Lu2Si2O7 (C2/m), +3% biaxial strain in the (100) plane, other dimensions held
functional: DFT (PBEsol)
ε(0): 10

ordered Hf0.5Ti0.5IrZnGa (P-4m2, no. 115)
functional: r²SCAN+SOC
remark: doubtful: it includes the strain energy of another functional's geometry
E_f: -0.6 eV atom⁻¹

LuSb2O4Cl (P4/mmm), +2.4% biaxial strain in the (100) plane
functional: DFT (PBEsol)
remark: doubtful: two programs disagree under PBEsol
ε(0): 46

YSc2In2N5 (Cm, no. 8)
functional: DFT (PBEsol)
E_f: -1.1 eV atom⁻¹

Ba3Ca (P-6m2)
functional: vdW-DF3-opt1
cell volume per atom: 52 Å^3/atom

ScInCdAl (Pmmm)
functional: HSE06 hybrid DFT
cell volume per atom: 20 Å^3/atom

BaTe (barium telluride) (P6_3/mmc, no. 194), at 1.5 GPa
functional: DFT (PBEsol)
remark: without LO-TO splitting
highest Γ-point phonon frequency: 126 cm^-1

V3SnN (Pm-3m, no. 221)
functional: PET-MAD-S 1.6 (machine-learned potential)
arithmetic mean of the Voigt and Reuss shear moduli: 59.59 GPa
VRH Young's modulus: 162.5 GPa
C11: 273.7 GPa
C12: 161.0 GPa
C44: 61.85 GPa
polycrystalline Poisson's ratio ν (Hill average): 0.364